Simulation summary

| Formula | Space group | Theory | Result |
|---|---|---|---|
| AgAsSe3F6 | C2/m | r2SCAN+rVV10 | gap slope with pressure -34.0 meV/GPa; calculated gap slope with log volume 0.97 eV; calculated least direct gap slope with log volume 0.65 eV; hydrostatic bulk modulus 28.4 GPa |
| PbMn3(BO3)4 | R32 | r2SCAN+U | resistivity times mean free path along worst axis 82.8 ×10⁻¹⁶ Ω m²; spin polarisation of current 100 % |
| seligmannite (PbCuAsS3) | - | DFT (r2SCAN) | electrons per atom (filled shells, Pb 6s) 1.9; band centre from the valence band top (filled shells, Pb 6s) -7.74 eV; electrons per atom (filled shells, Pb 6p) 1.5; electrons per atom (filled shells, Cu 3d) 9.7; band centre from the valence band top (filled shells, Cu 3d) -1.90 eV; electrons per atom (filled shells, As 4s) 1.8 |
| HfCrGe | P-62m | DFT (r2SCAN) | shear modulus 94.0 GPa; Young's modulus 229 GPa; Poisson ratio 0.22; density 10.2 g/cm³; hydrostatic bulk modulus 135 GPa; universal anisotropy index 0.35 |
| CrPd6Sn | P4/mmm | DFT (r2SCAN) | states at Fermi level with spin-orbit coupling 0.88 per eV per atom |
| BaPbO2 | P2_1/c | DFT (r2SCAN) | calculated least direct gap with spin-orbit coupling 2.42 eV |
| C12H26Br2N2O2 | P-1 | r2SCAN+rVV10 | bulk over shear modulus 1.93; longitudinal sound speed 3.59 km/s; transverse sound speed 1.99 km/s; mean sound speed 2.21 km/s; Debye temperature 321 K; minimum lattice thermal conductivity 1.0 W/(m K) |
| YRu4Sn6 | I-42m | DFT (r2SCAN) | states at the Fermi level 0.63 per eV per atom |
| AuSc6O12 | R-3 | DFT (r2SCAN) | states at Fermi level with spin-orbit coupling 0.40 per eV per atom |
| CoIrSb2 | P-3m1 | DFT (r2SCAN) | resistivity times mean free path along worst axis 16.1 ×10⁻¹⁶ Ω m² |
| tellurium trioxide | Pna2_1 | DFT (r2SCAN) | mean Bader charge (Te) 3.49 e; mean Bader charge (O) -1.16 e |
| NiTeSe | Cm | r2SCAN+rVV10 | resistivity times mean free path along worst axis 41.4 ×10⁻¹⁶ Ω m² |
| RbAgFe2Cl8 | C2/m | r2SCAN+U+rVV10 shifted to the HSE06 gap | calculated onset above band gap 0.00 eV; onset of direct absorption at 10 per μm 2.80 eV; direct absorption at 589 nm 0.00 per μm; efficiency of an ideal solar cell 0.5 μm thick by direct absorption 8.4 % |
| LiCe5S8 | I-4 | DFT (r2SCAN) | calculated band gap 0.74 eV |
| La2AgAl7 | P4mm | DFT (r2SCAN) | colour CIELAB (L*) 82; colour CIELAB (a*) 1; colour CIELAB (b*) 1; colour CIELAB (C*) 2 |
| Li2EuGeS4 | I-42m | hybrid DFT (HSE06) | calculated least direct gap 2.19 eV |
| Cr2UO6 | P-31m | r2SCAN+U | mean Bader basin volume (Cr) 7.5 Å³; mean Bader basin volume (U) 14.2 Å³; mean Bader basin volume (O) 11.9 Å³ |
| TaNbSi2Sb2 | P4mm | DFT (r2SCAN) | electrons per atom (filled shells, Sb 5s) 1.5; band centre from the Fermi level (filled shells, Sb 5s) -10.16 eV; electrons per atom (filled shells, Sb 5p) 3.3; band centre from the Fermi level (filled shells, Sb 5p) -3.94 eV |
| AgMg2AlTe4 | I-42m | r2SCAN+rVV10 | shear modulus 14.5 GPa; Young's modulus 39.1 GPa; Poisson ratio 0.35; density 4.53 g/cm³; hydrostatic bulk modulus 43.3 GPa; universal anisotropy index 0.83 |
| ScPd3Pt | C2/m | DFT (r2SCAN) | field gradient Vzz (Sc) -1.52 ×10²¹ V/m²; field gradient's asymmetry (Sc) 0.86; quadrupole coupling size (Sc) 8.10 MHz; highest NQR line (Sc) 1.60 MHz |
| AgAu3Zn8 | Fmmm | DFT (r2SCAN) | states at the Fermi level 0.31 per eV per atom |
| TiCu2Si2 | I4/mmm | DFT (r2SCAN) | states at the Fermi level 0.22 per eV per atom |
| Pb2MnCl6 | P42/mnm | r2SCAN+U+rVV10 | electron density of states mass 2.9 m_e; effective density of conduction states at 300 K 1.3e+20 per cm³; distance to the next conduction band of its spin 0.02 eV; hole mass 2.9 m_e; hole density of states mass 3.4 m_e; effective density of valence states at 300 K 1.6e+20 per cm³ |
| Na4PuO4(OH)3·2H2O | P-1 | r2SCAN+U | other spins edge below the valence band top 0.10 eV; other spins edge above the conduction band bottom 0.10 eV |
| Ba3Zr2S6 | R-3c | r2SCAN+rVV10 | mean Bader basin volume (Ba) 26.2 Å³; mean Bader basin volume (Zr) 14.0 Å³; mean Bader basin volume (S) 28.8 Å³ |
| C7H8AgN3O4 | P-1 | r2SCAN+rVV10 | energy of formation -0.30 eV per atom |
| C5H5CoN5O3 | P-1 | r2SCAN+rVV10 | elastic constant (C45) 2.2 GPa; elastic constant (C46) -5.9 GPa; elastic constant (C56) -5.7 GPa |
| bismuth tantalate | Pnc2 | DFT (r2SCAN) | quadrupole coupling size (Ta) 2295 MHz; highest NQR line (Ta) 467 MHz |
| TaV3Mn4 | Pmmm | DFT (r2SCAN) | interband ε2 (3 eV) 22; interband ε2 (5 eV) 11 |
| C22H22CuN8O4 | P-1 | r2SCAN+rVV10 shifted to the HSE06 gap | refractive index at 589 nm (at 51° from a) 1.47; refractive index at 589 nm (at 33° from c) 1.81; refractive index at 589 nm (at 38° from b) 2.07 |
| Gd5In3 | I4/mcm | DFT (r2SCAN) | net moment 0.00 μB per atom |
| FrLuF4 | C2/c | hybrid DFT (HSE06) | calculated band gap 7.61 eV |